Computed values

Formula  Space group  Case  Functional  Remark  Result
stannite-type Cu2CoSiS4  -  +1.6% (001) biaxial strain  HSEsol  -  computed energy gap 1.89 eV
Ba2Mn3O5  C2/m  -  r2SCAN  -  net magnetization 0.00 μB per atom
CoNiSi2  Pmn2_1  -  SevenNet-l3i5 (machine-learned potential)  doubtful: it relaxed to a cell whose proportions differ from the given one's by over 8%  atomic volume 11.9 A^3/atom
AgCuAu2Sn2  Immm  +2% (010) biaxial strain  PBE  -  atomic volume 20.1 A^3/atom